## Ge8SSe3Te4 [Pm], +2.4% uniaxial strain along [010]
LDA results
electron band mass: 0.35 mₑ

## SnWO5 [Pm], +0.5% biaxial strain in the (001) plane
PBE results
remark: doubtful: the gap is so narrow that the bands may be inverted
electron band mass: 0.46 mₑ

## NaLiS2 [P63/mmc], -0.8% uniaxial strain along [1-100]
PBEsol results
electron band mass: 0.37 mₑ

## rhombohedral perovskite LaAlO$_3$, +1.6% biaxial strain in the (0001) plane, other dimensions held
optB88-vdW results
electron band mass: 1.11 mₑ

## InGa$_3$N$_4$ [Cm], -0.5% biaxial strain in the (100) plane
PBE results
electron band mass: 0.10 mₑ

## NaLiBi$_2$O$_6$ [R3]
PBEsol results
electron band mass: 0.52 mₑ

## LiNbO3-type MgSiO$_3$
PBEsol results
electron band mass: 0.43 mₑ

## CdZn$_3$S$_4$ [P3m1]
PW91 results
electron band mass: 0.16 mₑ

## Cs2PdI2F4 [C2/m, monoclinic], [010] axis strained uniaxially by +1%
PBEsol results
remark: doubtful
electron band mass: 0.19 mₑ

## spinel Y$_2$CdS$_4$, +0.5% biaxial strain in the (001) plane
r2SCAN+D3(BJ) results
electron band mass: 0.26 mₑ

## InAl$_3$As$_2$N$_2$ [C2]
PBEsol results
electron band mass: 0.14 mₑ

## W$_3$MoO$_{12}$ [P4], -3% uniaxial strain along [001], other dimensions held
PBE results
electron band mass: 0.24 mₑ

## Hg$_2$B$_2$O$_5$ [P-1]
PBE results
electron band mass: 0.94 mₑ

## Sn2ZrGeO8 [Pmm2]
AM05 results
electron band mass: 0.22 mₑ

## Sr2BiTaO6 [Pmm2], at 2 GPa
PBEsol results
remark: doubtful
electron band mass: 3.32 mₑ

## ZrSiC$_2$ [R3m]
PBEsol results
electron band mass: 0.49 mₑ

## TaSbO$_5$ [Pm], -0.8% biaxial strain in the (100) plane
PBE results
electron band mass: 0.49 mₑ

## Ga$_3$P$_2$As [P3m1], -1.6% biaxial strain in the (0001) plane
PBE+D3 results
electron band mass: 0.20 mₑ

## HfGe$_2$TiO$_8$ [C2/m], -2% biaxial strain in the (010) plane
r2SCAN results
electron band mass: 0.56 mₑ

## PbCaTi$_2$O$_6$ [I-42m]
r2SCAN results
remark: doubtful
electron band mass: 0.89 mₑ

## In3GaP4 [Cm]
r2SCAN results
electron band mass: 0.09 mₑ

## PbHg2Zn2S5 [Imm2]
PBEsol results
electron band mass: 0.46 mₑ

## Cs2AgInCl6 double perovskite [Fm-3m]
PBE+D3(BJ) results
electron band mass: 0.27 mₑ

## WSSe, sheet
WC results
electron band mass: 0.30 mₑ